Simulation summary

hybrid DFT (HSE06) run on InGa₄S₅ in Pnnm finished: calculated band gap Eg = 2.48 eV
DFT (r2SCAN) run on K₂GaAlSn₄ in Cc finished: calculated band gap Eg = 0.57 eV
hybrid DFT (HSE06) run on Na₃Li₂SbO₅ in C2/m finished: calculated band gap Eg = 4.02 eV
DFT (r2SCAN) run on ThRu₄As₁₀P₂ in Pmmm finished: calculated band gap Eg = 0.21 eV
evGW0 run on chalcopyrite BeSiN2 in I-42d finished: calculated band gap Eg = 5.89 eV
hybrid DFT (HSE06) run on IrBe₄Al in F4̄3m finished: calculated band gap Eg = 1.17 eV
hybrid DFT (HSE06) run on Be₃CoSe₄ in I4̄2m finished: calculated band gap Eg = 2.77 eV
hybrid DFT (HSE06) run on Er₂O₂Se in P3̄m1 (remark: 4f levels left out) finished: calculated band gap Eg = 3.13 eV